{"compound": "amorphous SiO2 with 4.1 OH groups/nm²", "system": "surface O atom (bonded to Si, and to Mo of the adsorbate; accepting an H bond from O; 0.7 Å below the adsorbate-free surface's top heavy atom) beside reacted Mo(NtBu)2(NMe2)2 (turned into C12H31MoN4 (with H from the slab, on O)), coverage 0.34 per nm²", "method": "r2SCAN ΔSCF on r2SCAN+rVV10 geometries", "remark": "its lab check passed, but had no case like this; one small patch, and a learned potential made the glass; the surface is metastable, as it has a lower form; other products may be lower", "O 1s core-electron binding energy (CEBE) from the adsorbate-free substrate's vacuum level on a scale anchored to one measured line [eV]": 536.29, "XPS chemical shift of O 1s from the substrate component [eV]": -1.91, "O 1s initial-state shift vs. the substrate line [eV]": -1.07, "O 1s XPS shift due to final-state effects, measured from the substrate's own peak [eV]": -0.84}
{"compound": "clean Si(100)-p(2×2) surface with asymmetric dimers", "system": "O atom (bonded to 2 H, and to Si of the surface) of intact adsorbed H2O, coverage 0.85 per nm²", "method": "r2SCAN ΔSCF on r2SCAN+rVV10 geometries", "O 1s core-electron binding energy (CEBE) from the adsorbate-free substrate's vacuum level on a scale anchored to one measured line [eV]": 540.01}
{"compound": "bare Mo(110)", "system": "O atom (bonded to C, and to 2 Mo of the surface) of intact adsorbed butanal, coverage 0.89 per nm²", "method": "RPBE ΔSCF on r2SCAN+rVV10 geometries", "remark": "its lab check passed, but had no case like this", "Fermi-referenced O 1s XPS binding energy calibrated to a single measured peak [eV]": 531.24}
{"compound": "0.25 ML O(hcp)/Ru(0001)-(2×2)", "system": "surface O atom (bonded to 3 Ru, and to Al of the adsorbate; 0.1 Å above the adsorbate-free surface's top heavy atom) beside intact adsorbed AlMe3, coverage 0.99 per nm²", "method": "RPBE ΔSCF on r2SCAN+rVV10 geometries", "remark": "its lab check passed, but had no case like this; partly dissociated, with a bond stretched by over 18%; at best metastable, as a reacted form is lower", "Fermi-referenced O 1s XPS binding energy calibrated to a single measured peak [eV]": 530.73}
{"compound": "gaseous 4-methylamino-3-penten-2-one (Hacnac)", "system": "O atom (bonded to C; accepting an H bond from N), isolated molecule", "method": "HSE06 ΔSCF on r2SCAN+rVV10 geometries", "oxygen 1s ionisation energy referred to the vacuum level and calibrated against one measured line [eV]": 536.02, "O 1s binding energy shift relative to O bonded to 2 H in gas-phase H2O [eV]": -3.88}
{"compound": "hydroxylated monoclinic HfO2(-111), with 2.3 terminal OH and 2.3 bridging OH per nm²", "system": "surface O atom (bonded to 2 Hf, and to Hf of the adsorbate; 0.6 Å below the adsorbate-free surface's top heavy atom) beside the adsorbed product of the step (O)2Hf(NMe2)2* + H2O → (O)2Hf(NMe2)(OH)* + HNMe2 (earlier: Hf(NMe2)4 binds at O-H and loses NMe2 as HNMe2, then the grafted group loses NMe2 as HNMe2 to another O-H), coverage 0.76 per nm²", "method": "HSE06 ΔSCF on r2SCAN+rVV10 geometries", "remark": "its lab check passed, but had no case like this; the product may have lower forms", "O 1s core-electron binding energy (CEBE) from the adsorbate-free substrate's vacuum level on a scale anchored to one measured line [eV]": 535.32, "XPS chemical shift of O 1s from the substrate component [eV]": 0.12}
{"compound": "bare W(110)", "system": "O atom (in C5MoO5; bonded to C, and to W of the surface) of the adsorbed product of the step Mo(CO)6 → Mo(CO)5* + CO*, coverage 0.88 per nm²", "method": "PBEsol ΔSCF on r2SCAN+rVV10 geometries", "remark": "its lab check passed, but had no case like this; the product may have lower forms", "Fermi-referenced O 1s XPS binding energy calibrated to a single measured peak [eV]": 530.90}
{"compound": "amorphous Al2O3 with a surface fluorine density of 7.2 nm⁻²", "system": "surface O atom (bonded to 3 Al; 2.1 Å below the surface's top heavy atom; one of 7 alike)", "method": "r2SCAN ΔSCF on r2SCAN+rVV10 geometries", "remark": "its lab check passed, but had no case like this; one small patch, and a learned potential made the glass; the surface is metastable, as it has a lower form", "oxygen 1s ionisation energy referred to the vacuum level and calibrated against one measured line [eV]": 537.58, "XPS chemical shift of O 1s from the substrate component [eV]": -0.14, "O 1s initial-state shift vs. the substrate line [eV]": -0.46, "O 1s XPS shift due to final-state effects, measured from the substrate's own peak [eV]": 0.32}
{"compound": "bare monoclinic ZrO2(-111)", "system": "O atom (bonded to H and C, and to Zr of the surface) of intact adsorbed HCOOH, coverage 0.75 per nm²", "method": "HSE06 ΔSCF on r2SCAN+rVV10 geometries", "remark": "its lab check passed, but had no case like this; at best metastable, as a reacted form is lower", "O 1s core-electron binding energy (CEBE) from the adsorbate-free substrate's vacuum level on a scale anchored to one measured line [eV]": 538.55, "XPS chemical shift of O 1s from the substrate component [eV]": 3.37}
{"compound": "clean NiSi(010) (Pnma setting, b the shortest axis)", "system": "O atom (bonded to H and C, and to Si of the surface) of intact adsorbed EtOH, coverage 0.89 per nm²", "method": "RPBE ΔSCF on r2SCAN+rVV10 geometries", "remark": "its lab check passed, but had no case like this; the thin slab distorts; the surface is metastable, as it has a lower form", "Fermi-referenced O 1s XPS binding energy calibrated to a single measured peak [eV]": 533.83}
{"compound": "TiN(001)–amorphous HfO2–TiN(001) junction with O added at an areal density of 5.2 nm⁻²", "system": "O atom (bonded to 5 Ti at 2.05 to 2.23 Å; 0.1 Å from the defect's centre; in the electrode's outer plane) at an N vacancy (in the electrode's outer plane) in a stack", "method": "r2SCAN ΔSCF", "remark": "atoms' shifts narrowly missed their lab check; one small model of the interface; the stack has a lower, rebuilt form; atoms move off their sites; the oxide's binding energies are probably too high", "XPS binding energy of O 1s with respect to the Fermi level, calibrated to a single experimental line [eV]": 530.81}
{"compound": "bare RuAl(110)", "system": "O atom (in C4O4W; bonded to C; one of 2 alike) of reacted W(CO)6 (split into C4O4W (on Al and Ru) and 2 × CO (on Ru)), coverage 1.00 per nm²", "method": "PBEsol ΔSCF on r2SCAN+rVV10 geometries", "remark": "its lab check passed, but had no case like this; other products may be lower; a charge-transfer final state, so the main line may lie higher", "Fermi-referenced O 1s XPS binding energy calibrated to a single measured peak [eV]": 532.07}
{"compound": "gaseous ethanol (EtOH)", "system": "O atom (bonded to H and C), isolated molecule", "method": "r2SCAN ΔSCF on r2SCAN+rVV10 geometries", "oxygen 1s ionisation energy referred to the vacuum level and calibrated against one measured line [eV]": 538.76, "O 1s binding energy shift relative to O bonded to 2 H in gas-phase H2O [eV]": -1.13, "ΔBE_initial(O 1s) vs. O bonded to 2 H in H2O(g) [eV]": -0.18, "final-state relaxation contribution to the O 1s chemical shift from oxygen bonded to 2 hydrogen atoms in the free H2O molecule [eV]": -0.95}
{"compound": "amorphous InGaZnO4 with 6.9 OH groups/nm²", "system": "O atom (in AlClHO; bonded to H and Al, and to Zn of the surface) of the adsorbed product of the step O-AlMeCl* + H2O → O-AlCl(OH)* + CH4 (earlier: AlMe2Cl monomer binds at O-H and loses Me as CH4), coverage 0.86 per nm²", "method": "r2SCAN ΔSCF on r2SCAN+rVV10 geometries", "remark": "its lab check passed, but had no case like this; one small patch, and a learned potential made the glass; the surface is metastable, as it has a lower form; the product may have lower forms", "O 1s core-electron binding energy (CEBE) from the adsorbate-free substrate's vacuum level on a scale anchored to one measured line [eV]": 537.19, "XPS chemical shift of O 1s from the substrate component [eV]": 2.64, "O 1s initial-state shift vs. the substrate line [eV]": 0.79, "O 1s XPS shift due to final-state effects, measured from the substrate's own peak [eV]": 1.85}
{"compound": "gaseous dicarbonyl(cyclopentadienyl)(ethyl)ruthenium (RuCpEt(CO)2)", "system": "O atom (bonded to C; one of 2 alike), isolated molecule", "method": "PBEsol ΔSCF on r2SCAN+rVV10 geometries", "remark": "its lab check passed, but lacked some of these elements", "oxygen 1s ionisation energy referred to the vacuum level and calibrated against one measured line [eV]": 538.80, "O 1s binding energy shift relative to O bonded to 2 H in gas-phase H2O [eV]": -1.10}
{"compound": "adsorbate-free (111) surface of CoSi2 with Si/Co/Si as its top three atomic layers", "system": "O atom (bonded to C, and to Si of the surface) of intact adsorbed HCOOH, coverage 0.91 per nm²", "method": "r2SCAN ΔSCF on r2SCAN+rVV10 geometries", "remark": "its lab check passed, but had no case like this; at best metastable, as a reacted form is lower", "Fermi-referenced O 1s XPS binding energy calibrated to a single measured peak [eV]": 533.13}